BaGd2NiO5 in Immm; r²SCAN+U; Ni 3d orbital occupancy per atom 8.2; centre of gravity of the occupied Ni 3d states with respect to the top of the valence band -2.91 eV; O 2p orbital occupancy per atom 5.0; centre of gravity of the occupied O 2p states with respect to the top of the valence band -2.38 eV